DFT results

DFT-HSE06 gives Au on Si's site in 3C-SiC in F-43m (3C polytype, charge -1, spin 1, about C3v symmetry, nucleus: C with 3 Si at 1.81 to 1.82 Å and 1 Au at 2.11 Å, 2.11 Å from the atom with the most spin) (remark: the ground state is unsure) an isotropic ¹³C hyperfine coupling a of -4.12 MHz, an axial ¹³C hyperfine coupling b (A∥ = a + 2b) of -1.50 MHz, a net spin on the atom (in its Voronoi cell) of 0.036 electrons, a net s spin on the atom (in its PAW sphere) of -0.001 electrons and a net p spin on the atom (in its PAW sphere) of 0.014 electrons.